Calculated properties

Within mBEEF, ZrB (zirconium monoboride) (Pnma, #62) is found to have a volume per atom of 13.4 A^3/atom.

delafossite CuScO2 (R-3m, #166) was studied in TPSS (remark: doubtful), where its hole effective mass mh* harmonically averaged over directions equals 0.981 m₀.

Within HISS, EuMgBi2 (I4/mmm) is found to have a magnetization M of 1.75 μ_B/atom.

Lu2Br5 (P21/m) (+3% uniaxial strain along [010], other dimensions held) was studied in rev-vdW-DF2 (remark: doubtful: the average over energy may be far from the value at the Fermi level itself, and can even change the other way), where its D(E) averaged from about 0.4 eV below to about 0.4 eV above EF equals 0.373 states/eV per atom.

HgBe2CdSe4 (I-42m, #121) was studied in PET-OMat-S (machine-learned potential), where its volume per atom equals 23.1 A^3/atom.

Cu3Ti (Pm-3m, #221) was studied in DFT (r2SCAN), where its D(E) averaged from about 0.2 eV below to about 0.2 eV above EF equals 1.201 states/eV per atom, its mean magnitude of the group velocity on the Fermi surface equals 2.682 10⁵ m/s, its degree of spin polarisation around EF equals 41.50 %, its elastic tensor component C12 equals 140.4 GPa, its elastic tensor component C44 equals 56.31 GPa and its maximum atom-resolved spin moment equals 0.996 μ_B.

Within DFT-PBEsol, InSe (indium monoselenide) (I4/mmm, #139) (-2% (110) biaxial strain) is found to have a volume per atom of 23.6 A^3/atom.

B1 titanium carbide was studied in WC, where its D(E) averaged from about 0.2 eV below to about 0.2 eV above EF equals 0.149 states/eV per atom.